Calculated properties

1. 3C-SiC (F-43m), Pd on C's site, charge +2: HSE06 (remark: from a small supercell, whose images affect the defect strongly) diagonal element of the isotropic on-site force-constant matrix of Pd 17.1 eV/Å²